formula	space group	system	theory	result
monoclinic InAl7N5AsP2	Pm, No. 6	-1% uniaxial strain along [010]	r²SCAN+D3(BJ)+SOC	energy relative to the unstrained cell 0.774 meV/atom; uniaxial stress, positive in tension -1.869 GPa
monoclinic CdAlSiN3	P2_1, No. 4	-3% biaxial strain in the (100) plane	DFT (PBEsol)	energy relative to the unstrained cell 23.10 meV/atom; mean in-plane stress, positive in tension -10.90 GPa